First-principles data

[SOGGA11] NbVC in P3m1, S substituting for C (next to 6 V), 1 in 12 (remark: doubtful: it includes the strain energy of another functional's geometry): ΔE_sub = 0.3 eV
[r²SCAN] Ba2SeTe in No. 123, neutral barium vacancy (next to 4 Se and 2 Te), 32-atom cell, from the pure elements: energy of formation = 7.1 eV
[GGA-PBEsol] Rh3Cu5 in No. 65: ΔH_f = 0.1 eV/atom
[r²SCAN] MgTiAu4 in No. 123, (110) facet, 4.8 Å film: average nearest-neighbor distance ⟨d_NN⟩ = 2.739 Å, film thickness t from the outermost nuclear positions = 2.780 Å, smallest interatomic separation = 2.663 Å
[BEEF-vdW] Pd3Cu in No. 194, (0001) facet, 8.9 Å film: work function φ = 5.3 eV
[vdW-DF2] ZnO in Pbca, (010) surface, 9.6 Å film: ionisation energy = 6.4 eV; vs expt.: ZnO (P63mc): ionisation energy = 7.92 eV
[r²SCAN] RuSn4 in No. 68, (110) facet, 11.0 Å film: surface energy σ = 0.8 J m-2
[r²SCAN] Ga2O3 in Pbcn, (100) surface, 7.4 Å film: surface energy σ = 1.3 J m-2
[HSE] SrSc2TiO6 in No. 31, yttrium atom occupying a strontium lattice site, 1 in 4: ΔE_sub = -1.1 eV
[r2SCAN+rVV10] VRhSb in No. 216, neutral vanadium vacancy, 24-atom cell (remark: doubtful): density of electronic states g(E) within roughly 0.4 eV on either side of the Fermi level = 0.528 states/eV per atom, spin polarization ratio near the Fermi energy = 64.00 %, total magnetic moment per cell = 2.998 μB, largest atomic spin magnetic moment = 1.047 μB
[GGA-PBEsol] PtNiAl2, film, in (110) orientation,, about 8 Å thick: lattice parameter a = 4.201 Å, lattice constant b = 5.942 Å, average nearest-neighbor distance ⟨d_NN⟩ = 2.496 Å, thickness between the outermost atoms = 6.438 Å
[DD-r2SCANH] cubic magnesium germanide, cobalt atom occupying a magnesium lattice site, 1 in 32: theoretical width of the largest electronic gap close to E_F = 0.614 eV, theoretical E_LUMO − E_HOMO = 0.614 eV, total magnetic moment per cell = 3 μB, largest atomic spin magnetic moment = 2.195 μB; vs expt.: undoped Mg2Ge (Fm-3m): band gap = 0.57 eV (0 K, indirect)